## BaSr5SSe3Te2 (space group Cm, #8), uniaxial [100] strain of -0.8%
SevenNet-0 (machine-learned potential) results
mean atomic volume: 33.8 Å^3/atom

## TiNbWN3 (space group P-6, #174)
PBEsol results
mean atomic volume: 10.0 Å^3/atom

## ZrAgZn2 (space group Fm-3m, #225)
HSE06 results
mean atomic volume: 16.9 Å^3/atom

## Hf4GaSi (space group I422, #97)
HSE06 results
mean atomic volume: 19.3 Å^3/atom

## Y2NiAg (space group Amm2, #38)
HSE06 results
mean atomic volume: 22.6 Å^3/atom

## ordered In0.6Ga0.4P0.4Sb0.6 (space group R3m, #160)
PBEsol results
mean atomic volume: 28.5 Å^3/atom

## MgPb2Se3 (space group P-3m1, #164), +2.4% biaxial strain parallel to (0001)
LDA results
mean atomic volume: 25.5 Å^3/atom

## CoSnSi (space group P2_1/m, #11)
SevenNet-0 (machine-learned potential) results
mean atomic volume: 16.0 Å^3/atom